{"compound": "orthorhombic PaCo5P2", "space_group": "Immm", "method": "r2SCAN", "Pa 6d partial density of states at the Fermi level per eV per Pa atom": 0.18, "Pa 5f partial density of states at the Fermi level per eV per Pa atom": 0.48, "Co 3d partial density of states at the Fermi level per eV per Co atom": 0.54, "P 3p partial density of states at the Fermi level per eV per P atom": 0.098}
{"compound": "tetragonal CaFeCoGe2", "space_group": "I-4m2", "method": "r2SCAN", "Ca 3d partial density of states at the Fermi level per eV per Ca atom": 0.28, "Fe 3d partial density of states at the Fermi level per eV per Fe atom": 0.96, "Co 3d partial density of states at the Fermi level per eV per Co atom": 0.69, "Ge 4s partial density of states at the Fermi level per eV per Ge atom": 0.014, "Ge 4p partial density of states at the Fermi level per eV per Ge atom": 0.16}
{"compound": "tetragonal Y3Ru2Cu", "space_group": "P4/mmm", "method": "r2SCAN", "Y 4d partial density of states at the Fermi level per eV per Y atom": 0.47, "Ru 4d partial density of states at the Fermi level per eV per Ru atom": 0.47, "Cu 3d partial density of states at the Fermi level per eV per Cu atom": 0.096}
{"compound": "monoclinic La2AgTe4", "space_group": "P21/m", "method": "r2SCAN+rVV10", "Ag 4d partial density of states at the Fermi level per eV per Ag atom": 0.017, "La 5d partial density of states at the Fermi level per eV per La atom": 0.11, "La 4f partial density of states at the Fermi level per eV per La atom": 0.039, "Te 5s partial density of states at the Fermi level per eV per Te atom": 0.005, "Te 5p partial density of states at the Fermi level per eV per Te atom": 0.088}
{"compound": "tetragonal Ca2AuBi", "space_group": "P4/mmm", "method": "r2SCAN+rVV10", "Ca 3d partial density of states at the Fermi level per eV per Ca atom": 0.18, "Au 5d partial density of states at the Fermi level per eV per Au atom": 0.017, "Bi 6s partial density of states at the Fermi level per eV per Bi atom": 0.014, "Bi 6p partial density of states at the Fermi level per eV per Bi atom": 0.32}
{"compound": "monoclinic CoPt3", "space_group": "C2/m", "method": "r2SCAN", "Co 3d partial density of states at the Fermi level per eV per Co atom": 1.03, "Pt 5d partial density of states at the Fermi level per eV per Pt atom": 0.84}
{"compound": "tetragonal Mg3Ag5", "space_group": "P4/mmm", "method": "r2SCAN", "Ag 4d partial density of states at the Fermi level per eV per Ag atom": 0.028}
{"compound": "orthorhombic TiNb4Mo3", "space_group": "Pmmm", "method": "r2SCAN", "Ti 3d partial density of states at the Fermi level per eV per Ti atom": 1.69, "Nb 4d partial density of states at the Fermi level per eV per Nb atom": 0.75, "Mo 4d partial density of states at the Fermi level per eV per Mo atom": 0.60}